[RPBE] RbSe4I (space group F-43m): min. optical phonon freq. at Γ (imag. as negative) = -129.5 cm^-1
[GFN1-xTB (tight binding)] Sn₂Ge₃ (space group Cm): min. optical phonon freq. at Γ (imag. as negative) = 39.12 cm^-1
[PET-MAD-S 1.6 (machine-learned potential)] In₃AlP₃Sb (space group Amm2): min. optical phonon freq. at Γ (imag. as negative) = 45.74 cm^-1
[r2SCAN] YNbO₄ (space group P4̄m2): min. optical phonon freq. at Γ (imag. as negative) = -204.0 cm^-1
[vdW-DF-cx] 2H delafossite CuInO₂, +3.6% [112̄0]/[0001] shear strain: min. optical phonon freq. at Γ (imag. as negative) = 36.52 cm^-1
[r2SCAN] MgIn₂HfO₆ (space group P3̄m1), uniaxial ε_[112̄0] = +2.25%, ε_⊥ = 0: min. optical phonon freq. at Γ (imag. as negative) = 69.27 cm^-1, one-third of the trace of the high-frequency dielectric tensor = 4.363, zero-frequency electronic refractive index (directional average) = 2.089
[PBE] Cs₂HfCl₆ (space group Fm3̄m): min. optical phonon freq. at Γ (imag. as negative) = 34.14 cm^-1, one-third of the trace of the high-frequency dielectric tensor = 2.702, zero-frequency electronic refractive index (directional average) = 1.644, birefringence Δn (n_e − n_o) = 0.000
[PET-OMAD-S (machine-learned potential)] Ga3Al3NSb5 (space group Pmm2): min. optical phonon freq. at Γ (imag. as negative) = -78.57 cm^-1